compound, space group, case, theory, remark, magnetization M [μB per atom]
MoCo3Pt4, I4/mmm, -, r²SCAN, -, 0.87
Mg2Cd2CoCu3, P4mm, superlattice with 1/1 periodicity, HSE06, -, 0.21
MoIrCo2, Ama2, -, BEEF-vdW, -, 0.30
LaTiGe, P4/nmm, -, GGA-PBEsol, doubtful, 0.04
HfTiFe8Zn2, P-4m2, 2 + 2 superlattice, r²SCAN, "doubtful: differences from other cells or methods may come from unequal k-meshes, smearings or other settings", 1.12
Co2Al2SiGe, P4mm, superlattice with 1/1 periodicity, GGA-PBEsol, doubtful, 0.00
MnMoIr6, P-6m2, 1 + 1 superlattice, WC, -, 0.29
MnFeCo2Ge2, Pmc2_1, superlattice with 1/1 periodicity, LDA, -, 1.06